Task: estimate the HSE06-D3(BJ)//r²SCAN+rVV10 result for the reaction O-[C4H12NSi]* + HfCpCl3 → O-Hf(C5H5)Cl2* + [C4H12NSi]Cl (HfCpCl3 = trichloro(cyclopentadienyl)hafnium) at a full inhibitor layer of bis(dimethylamino)dimethylsilane (bound by SiMe2(NMe2)2 + H* → SiC4H12N* + C2H7N; 2.1 per nm²) on a-SiO2 with an OH site density of 4.1 sites/nm² (lateral cell area: 1.45 nm²) (remark: not checked against measurements; one patch of a glass that a learned potential made; the slab has a lower form).
Answer: apparent activation energy relative to the separated reactants 1.62 eV, surface reaction barrier starting from the adsorbed state 2.49 eV, adsorbed-product state energy with respect to the isolated reactants 0.86 eV and reaction energy including product desorption, relative to the separated reactants 0.19 eV